hexagonal diamond Si [P63/mmc], (0001) surface, 6.4 Å film, hydrogen-capped / PBE / slab thickness between the outermost non-H nuclei 3.918 Å / minimum interatomic distance excluding H atoms 2.353 Å
SiGe [Cm], (010) surface, 6.0 Å film, hydrogen-capped / PBE / slab thickness between the outermost non-H nuclei 3.951 Å / minimum interatomic distance excluding H atoms 2.356 Å
germanium (Ge), (110)-oriented surface, H-terminated 6.0 Å slab / PBEsol / slab thickness between the outermost non-H nuclei 3.935 Å / minimum interatomic distance excluding H atoms 2.441 Å
lonsdaleite (carbon), (0001)-oriented surface, H-terminated 6.2 Å slab / PBEsol / slab thickness between the outermost non-H nuclei 4.643 Å / minimum interatomic distance excluding H atoms 1.526 Å